DFT results

Calculations on triclinic Al₂₄WB₇N₃₂ (#1) with r²SCAN yield a shear elastic modulus of 123 GPa and an elastic modulus (E) of 309 GPa.

With r²SCAN, we obtain for a neutral Ga vacancy in V8GaC4 (C2/m) (Ga-rich) a formation enthalpy of 3.7 eV.